DFT results

| Compound | Space group | System | Method | Remark | Result |
|---|---|---|---|---|---|
| Ni2AuAg | C2/m | (010) surface, 8.3 Å film | PBE | - | surface energy σ 1.17 J/m2 |
| InGaAlN3 | P3m1 | C substituting for N (next to 1 Al and 3 Ga), 5.56% C | HSE06 | - | computed E_LUMO − E_HOMO 0.000 eV |
| PbSi₃C₃Sn | - | neutral Si-on-C antisite (Si(C)) (site 2 of 3) in a sheet, cell size N_atoms = 32 | PBE+D3 | doubtful | near-Fermi-level density of states (DOS, window half-width ≈ 0.4 eV) 0.177 states/eV per atom |
| CuPt-ordered InGaP₂(11-20) | R3m | 4.1 Å slab | PET-MAD-S 1.6 (machine-learned potential) | - | surface energy σ 0.60 J/m2 |
| orthorhombic Si₃GeSn₂ | Imm2 | - | PBE | doubtful: it includes the strain energy of another functional's geometry | formation energy per atom 0.15 eV atom⁻¹ |
| tetragonal Zn₃S₂Se | I-4m2 | neutral native S interstitial (Sᵢ), biaxial ε_∥ = -1.5% on (001), 30 atoms/cell | PBEsol | - | maximum host-atom displacement Δr_max 1.034 Å |
| PtNiSi2 | Pmc21 | (010) surface, 11.7 Å film | r2SCAN | - | near-Fermi-level density of states (DOS, window half-width ≈ 0.2 eV) 0.470 states/eV per atom |
| trigonal indium gallium telluride InGa₃Te₄ | P3m1 | Pb on the Ga site (Pb(Ga)) (site 1 of 3), 1 of 12 replaced | LDA | doubtful: it includes the strain energy of another functional's geometry | substitution energy 1.14 eV |